Formula & Symmetry & System & Theory & Remark & Harmonic average of the effective mass of holes over crystal directions [m0] & measured \\
\hline
Sn₃N₄ & P31c, trigonal & - & DFT-PBE & doubtful & 1.519 & - \\
TiO₂ & P3₂21, trigonal & uniaxially strained by -1.6% along [11̄00] & GLLB-SC & doubtful & 2.307 & unstrained TiO2 (anatase, I41/amd): hole mass 0.8 m_e (298 K) \\
TiPbBa₂O₆ & Pmm2, orthorhombic & - & revTPSS & doubtful & 2.142 & - \\
ordered Mg₀.₅Zn₀.₅Se & Cm, monoclinic & - & DFT (LDA) & - & 0.343 & - \\